First-principles data

According to DFT (PBE), CdInGaSe4 [I-4] (-4.5% biaxial strain in the (110) plane) has a calculated bandgap of 0.89 eV.